Simulation summary

Crystal, Space group, Case, Functional, Remark, Result
dissociation of gas-phase MgClBr⁺ into MgCl⁺ and Br, -, -, ωB97M-V//ωB97X-D3(BJ), not checked against measurements, energy of dissociation at 0 K 1.06 eV
underdense amorphous InGaZnO4 of density 5.53 g/cm³, -, "O atom (bonded to 2 In and 2 Zn; 3.62 Å from the defect) at an O vacancy holding one H (charge -1; as H on metal; the missing O was bonded to 1 Ga and 2 Zn; nearest metals Ga at 1.6 Å, Zn at 2.4 Å, Zn at 2.8 Å, Zn at 3.3 Å and Ga at 3.3 Å)", HSE06 on r2SCAN geometries, "such values missed their lab check; a learned potential made the glass; metals trap two of the electrons, and in HSE06 such forms are almost never as stable as charge +1", NQCC C_Q for ¹⁷O 1.42 MHz
wurtzite AlN, P63mc, "He_i diffusion, path: the lowest for long-range travel along one line, charge 0", DFT-r2SCAN, not checked against measurements, "lowest eigenvalue of the saddle-point elastic dipole tensor relative to the orientation-averaged ground state (positive for lattice expansion) -2.9 eV; ΔP_2 (ΔP_1 ≤ ΔP_2 ≤ ΔP_3), principal values of the saddle-point elastic dipole minus the orientation-averaged ground-state dipole, positive = expansive 5.8 eV; maximum eigenvalue of the elastic dipole difference P_saddle − ⟨P_gs⟩, with ⟨ ⟩ the average over orientations (positive = expansive) 5.8 eV"
A-type La2O3, -, "Zr_La, spin magnetic moments of 1 and 0 μB in charge states 0 and -1, respectively", DD-r2SCAN, -, "offset ΔQ of the potential energy curve minima for charge states 0 and -1 2.58 amu^½ Å; largest atom displacement on changing charge state, 0/-1 0.10 Å"
"perovskite SrTiO3:La,Al (1 La_Sr + 1 Al_Ti per 8 f.u.)", -, "one quasi-random structure, cell and atomic positions fully optimized", HSE06 on r2SCAN+rVV10 geometries, not checked against measurements, total energy relative to the perovskite end members (0.875 SrTiO3 + 0.125 LaAlO3) 28.4 meV per formula unit
Si2N2O, Cmc21, "F on O's site next to F on O's site, charge 0", DFT-r2SCAN, such values missed their lab check; the frozen core may make Si's shifts 10 to 20% too large, Si 2p E_B(defective) − E_B(pristine) in the initial-state picture for an atom 1.4 Å from the defect centre -0.02 eV; Si 2p E_B(defective) − E_B(pristine) in the initial-state picture for an atom 1.6 Å from the defect centre -0.23 eV; Si 2p E_B(defective) − E_B(pristine) in the initial-state picture for an atom 2.8 Å from the defect centre 0.59 eV; Si 2p E_B(defective) − E_B(pristine) in the initial-state picture for an atom 2.9 Å from the defect centre 0.85 eV
TaN, P-62m, O trapped at a vacancy of N, PBEsol on rescaled r2SCAN geometries, not checked against measurements, base-10 logarithm of the number of vacancies per host atom needed to bind half of the oxygen atoms at 100 °C -26.7; base-10 logarithm of the number of vacancies per host atom needed to bind half of the oxygen atoms at 400 °C -15.1; base-10 logarithm of the number of vacancies per host atom needed to bind half of the oxygen atoms at 800 °C -9.7
a free-standing (111) film of 5 cation layers cut from polar orthorhombic (Pca21) HfO2, -, "polar axis c, at +1.5% biaxial strain, with 1 × (OH⁻ added on the positive face and H⁺ added on the negative face) per 46 Å² cell", r2SCAN+rVV10, not checked against measurements; sensitive to the arrangement of H; the k-mesh can miss a band edge, ionization energy (IE) of the surface toward which the polarization points 6.79 eV; IP (P⁻ surface) 6.17 eV; χ (P⁺ surface) 2.24 eV; EA of the negatively polarized surface 1.62 eV; calculated VBM–CBM gap (counting any surface states) 4.55 eV
Ta3N5 in non-crystalline form, -, "reaction Ta-N + H2O → Ta-OH + H-N of one molecule with one Ta-N bond, mean from a sample of 3 typical bonds", PBE0-D3(BJ) on r2SCAN+rVV10 geometries, the same calculation in r2SCAN+rVV10 missed its lab check on reaction energies; a learned potential made the glass; the search is unsure in glasses with a metal; many such bonds gave no path; at some sites the attacked bond doesn't fully break, "energy change on reaction, starting from the free gas and the gas-free glass (negative when favoured) -0.78 eV"
clean Si(001)-2×1 terminated by a monolayer of As, -, "reaction P (adatom) + As (top layer) → P (top layer) + As (adatom) (an adatom's exchange into the top layer), 2.36 nm² slab cell", transition-state theory on r2SCAN+rVV10, not checked against measurements, "log k (base 10, s⁻¹), 400 °C 6.3; log k (base 10, s⁻¹), 600 °C 7.8; log k (base 10, s⁻¹), 800 °C 8.7; log k (base 10, s⁻¹), 1000 °C 9.3"
gaseous ZrMe, -, name: methylzirconium, r2SCAN-D4//ωB97X-D3(BJ), not checked against measurements; a ground state's spin is unsure, ionization energy without geometry relaxation 6.16 eV; first adiabatic ionization energy 6.14 eV; E(neutral) − E(anion) with both at the neutral equilibrium geometry 0.65 eV; electron affinity (adiabatic) 0.69 eV
gaseous pyrazine, -, -, binary-encounter-Bethe (BEB) theory on Hartree-Fock orbitals with an ωB97M-V threshold, not checked against measurements, total ionisation cross section σ_ion for 10 eV electrons 0.0200 Å²; total ionisation cross section σ_ion for 12 eV electrons 0.380 Å²; total ionisation cross section σ_ion for 15 eV electrons 1.33 Å²; total ionisation cross section σ_ion for 20 eV electrons 3.32 Å²; total ionisation cross section σ_ion for 30 eV electrons 6.73 Å²; total ionisation cross section σ_ion for 50 eV electrons 9.91 Å²